Simulation summary

At the HSE06 on r²SCAN geometries level, C_Ga at the Ga core of the Lomer edge dislocation in cubic GaAs [F$\bar{4}$3m] (Burgers vector 1/2⟨110⟩, line along ⟨110⟩, glide plane (001), core structure: 5/7 ring, one defect per 16.0 Å of line) (remark: the same calculation in r2SCAN missed its lab check in Si; includes the potential of a charged line, which depends on the cell; the crystal between the cell's cores is strongly sheared) shows a defect–dislocation interaction energy, attraction counted as positive, Fermi energy 0.28 eV above the valence band edge of 2.27 eV and a defect–dislocation interaction energy, attraction counted as positive, Fermi energy 0.69 eV above the valence band edge of 2.27 eV. According to DFT-r2SCAN, substitutional Si on the C site at the Si core of the 90° Shockley partial on the basal plane in hexagonal SiC [P6$_3$mc] (4H polytype, Burgers vector 1/3⟨1-100⟩, line along ⟨11-20⟩, glide plane (0001), core structure: glide set, with the double-period reconstruction, one defect per 12.3 Å of line) (remark: this method missed its lab check in Si) has a defect–dislocation interaction energy, attraction counted as positive, Fermi energy 0.48 eV above the valence band edge of 2.36 eV and a defect–dislocation interaction energy, attraction counted as positive, Fermi energy 2.4 eV above the valence band edge of 2.36 eV. At the dielectric-dependent r²SCAN hybrid on r²SCAN geometries level, Zn on Al's site at the As core of the 30° Shockley partial in AlAs [F-43m] (Burgers vector 1/6⟨112⟩, line along ⟨110⟩, glide plane (111), core structure: glide set, with its core atoms paired along the line, one defect per 16.1 Å of line) (remark: the same calculation in r2SCAN missed its lab check in Si; includes the potential of a charged line, which depends on the cell) shows a segregation energy to the dislocation for charge state -1, sign chosen so that positive means attraction of 0.41 eV. At the r²SCAN on PBEsol geometries level, Nb substituting for Ta at a ⟨100⟩ edge dislocation in cubic Ta [Im$\bar{3}$m] (b = ⟨100⟩, line direction ⟨011⟩, slip plane (011), defect spacing of 9.3 Å along the line) (remark: this method missed its lab check) shows a segregation energy to the dislocation, sign chosen so that positive means attraction of 0.11 eV. At the HSE06 on r²SCAN geometries level, Ge on As's site at the B core of the 90° Shockley partial in BAs [F-43m] (Burgers vector 1/6⟨112⟩, line along ⟨110⟩, glide plane (111), core structure: glide set, with the double-period reconstruction, one defect per 13.5 Å of line) (remark: the same calculation in r2SCAN missed its lab check in Si; includes the potential of a charged line, which depends on the cell) shows a defect–dislocation interaction energy, attraction counted as positive, Fermi energy 0.13 eV above the valence band edge of 0.04 eV and a defect–dislocation interaction energy, attraction counted as positive, Fermi energy 0.98 eV above the valence band edge of -0.10 eV. At the DFT-r2SCAN level, interstitial V at the perfect 60° dislocation in Si [Fd-3m] (Burgers vector 1/2⟨110⟩, line along ⟨110⟩, glide plane (111), core structure: glide set, with a 5/7 ring and its core atoms paired along the line, one defect per 15.4 Å of line) (remark: this method missed its lab check) shows a defect–dislocation interaction energy, attraction counted as positive, Fermi energy 0.21 eV above the valence band edge of 0.47 eV and a defect–dislocation interaction energy, attraction counted as positive, Fermi energy 0.34 eV above the valence band edge of 0.47 eV. According to HSE06 on r²SCAN geometries, Mg substituting for In at the In core of a 90° Shockley partial in cubic InP [F$\bar{4}$3m] (Burgers vector 1/6⟨112⟩, line along ⟨110⟩, glide plane (111), core structure: glide set, with the double-period reconstruction, one defect per 16.7 Å of line) (remark: the same calculation in r2SCAN missed its lab check in Si; includes the potential of a charged line, which depends on the cell) has a defect–dislocation interaction energy, attraction counted as positive, Fermi energy 0.82 eV above the valence band edge of 0.60 eV and a defect–dislocation interaction energy, attraction counted as positive, Fermi energy 1.35 eV above the valence band edge of 0.00 eV. At the HSE06 on r²SCAN geometries level, O on C's site at the Lomer edge dislocation in C [Fd-3m] (Burgers vector 1/2⟨110⟩, line along ⟨110⟩, glide plane (001), core structure: 5/7 ring, one defect per 10.1 Å of line) (remark: the same calculation in r2SCAN missed its lab check in Si; the crystal between the cell's cores is strongly sheared) shows a segregation energy to the dislocation for charge state 0, sign chosen so that positive means attraction of 4.34 eV, a segregation energy to the dislocation for charge state +1, sign chosen so that positive means attraction of 3.06 eV and a segregation energy to the dislocation for charge state -1, sign chosen so that positive means attraction of 5.15 eV. According to dielectric-dependent r²SCAN hybrid on r²SCAN geometries, substitutional Cd on the Al site at a pure-screw threading dislocation (b = c) in hexagonal AlN [P6$_3$mc] (Burgers vector b = [0001], ξ ∥ [0001], most stable core structure found, defect spacing of 10.0 Å along the dislocation line) (remark: the same calculation in r2SCAN missed its lab check in Si) has a segregation energy to the dislocation for charge state -1, sign chosen so that positive means attraction of 2.90 eV. At the RPBE on PBEsol geometries level, Nb on W's site at the 1/2⟨111⟩ 71° mixed dislocation in W [Im-3m] (Burgers vector 1/2⟨111⟩, line along ⟨111⟩, glide plane (110), one defect per 8.2 Å of line) (remark: the same calculation in r2SCAN missed its lab check) shows a segregation energy to the dislocation, sign chosen so that positive means attraction of 0.31 eV. At the dielectric-dependent r²SCAN hybrid on r²SCAN geometries level, Zn substituting for Ga at the Ga core of a 30° Shockley partial in cubic GaP [F$\bar{4}$3m] (Burgers vector 1/6⟨112⟩, line along ⟨110⟩, glide plane (111), core structure: glide set, with its core atoms paired along the line, one defect per 15.4 Å of line) (remark: the same calculation in r2SCAN missed its lab check in Si; only the best place tried, as it's hardly bound or is repelled; includes the potential of a charged line, which depends on the cell) shows a segregation energy from the bulk (charge state -1) to the dislocation core (charge state +1), Fermi level at mid-gap, sign chosen so that positive means attraction of 0.06 eV. At the HSE06 on r²SCAN geometries level, the O vacancy at the threading edge (a-type) dislocation in hexagonal ZnO [P6$_3$mc] (Burgers vector 1/3⟨11-20⟩, line along [0001], glide plane (1-100), core structure: 8 ring, one defect per 10.4 Å of line) (remark: the same calculation in r2SCAN missed its lab check in Si) shows a defect–dislocation interaction energy, attraction counted as positive, Fermi energy 0.21 eV above the valence band edge of 2.02 eV and a defect–dislocation interaction energy, attraction counted as positive, Fermi energy 2.45 eV above the valence band edge of 1.39 eV. According to DFT-r2SCAN, Mn_Ge at the 30° Shockley partial in cubic Ge [Fd$\bar{3}$m] (Burgers vector 1/6⟨112⟩, line along ⟨110⟩, glide plane (111), core structure: glide set, with its core atoms paired along the line, one defect per 16.1 Å of line) (remark: this method missed its lab check in Si) has a segregation energy from the bulk (charge state -2) to the dislocation core (charge state -1), Fermi level at mid-gap, sign chosen so that positive means attraction of 1.03 eV and a segregation energy to the dislocation for charge state -1, sign chosen so that positive means attraction of 0.91 eV. At the RPBE on PBEsol geometries level, S interstitial at the (1/2)⟨110⟩ dislocation of 60° character in cubic Pt [Fm$\bar{3}$m] (1/2⟨110⟩(111) slip system, dislocation line along ⟨110⟩, one defect every 8.3 Å along the dislocation) (remark: the same calculation in r2SCAN missed its lab check in other metals) shows a segregation energy to the dislocation, sign chosen so that positive means attraction of 3.00 eV. At the DFT-r2SCAN level, interstitial Ag at the perfect screw dislocation in CdTe [F-43m] (Burgers vector 1/2⟨110⟩, line along ⟨110⟩, core structure: shuffle set, in the middle of a six-membered ring, one defect per 18.5 Å of line) (remark: this method missed its lab check in Si; the core shifts or is rebuilt, so it depends on the defects' spacing) shows a segregation energy to the dislocation for charge state +1, sign chosen so that positive means attraction of 0.47 eV. At the HSE06 on r²SCAN geometries level, substitutional Cu on the Ga site at a pure-screw threading dislocation (b = c) in hexagonal GaN [P6$_3$mc] (Burgers vector b = [0001], ξ ∥ [0001], most stable core structure found, defect spacing of 10.4 Å along the dislocation line) (remark: the same calculation in r2SCAN missed its lab check in Si) shows a segregation energy from the bulk (charge state -1) to the dislocation core (charge state +1), Fermi level at mid-gap, sign chosen so that positive means attraction of 3.35 eV, a segregation energy to the dislocation for charge state +1, sign chosen so that positive means attraction of 5.27 eV, a segregation energy to the dislocation for charge state 0, sign chosen so that positive means attraction of 3.76 eV and a segregation energy to the dislocation for charge state -2, sign chosen so that positive means attraction of 2.18 eV. At the DFT-r2SCAN level, Ga substituting for P at the B core of a 30° Shockley partial in cubic BP [F$\bar{4}$3m] (Burgers vector 1/6⟨112⟩, line along ⟨110⟩, glide plane (111), core structure: glide set, with its core atoms paired along the line, one defect per 12.8 Å of line) (remark: this method missed its lab check in Si) shows a segregation energy from the bulk (charge state -1) to the dislocation core (charge state 0), Fermi level at mid-gap, sign chosen so that positive means attraction of 0.88 eV, a segregation energy to the dislocation for charge state +1, sign chosen so that positive means attraction of 1.24 eV, a segregation energy to the dislocation for charge state 0, sign chosen so that positive means attraction of 1.19 eV and a segregation energy to the dislocation for charge state -1, sign chosen so that positive means attraction of 0.57 eV. At the DFT-r2SCAN level, S substituting for Sb at the Sb core of a 30° Shockley partial in cubic GaSb [F$\bar{4}$3m] (Burgers vector 1/6⟨112⟩, line along ⟨110⟩, glide plane (111), core structure: glide set, with its core atoms paired along the line, one defect per 17.3 Å of line) (remark: this method missed its lab check in Si; includes the potential of a charged line, which depends on the cell) shows a segregation energy from the bulk (charge state +1) to the dislocation core (charge state -1), Fermi level at mid-gap, sign chosen so that positive means attraction of 0.79 eV. According to dielectric-dependent r²SCAN hybrid on r²SCAN geometries, Ge on Al's site at the Al core of the 90° Shockley partial in AlSb [F-43m] (Burgers vector 1/6⟨112⟩, line along ⟨110⟩, glide plane (111), core structure: glide set, with the double-period reconstruction, one defect per 17.5 Å of line) (remark: the same calculation in r2SCAN missed its lab check in Si; includes the potential of a charged line, which depends on the cell) has a segregation energy to the dislocation for charge state +1, sign chosen so that positive means attraction of 1.05 eV. According to DFT-PBEsol, Hf solute substituting for Nb at the edge dislocation with Burgers vector 1/2⟨111⟩ in cubic Nb [Im$\bar{3}$m] (1/2⟨111⟩(110) slip system, dislocation line along ⟨112⟩, one defect every 8.0 Å along the dislocation) (remark: the same calculation in r2SCAN missed its lab check in other metals) has a segregation energy to the dislocation, sign chosen so that positive means attraction of 0.46 eV.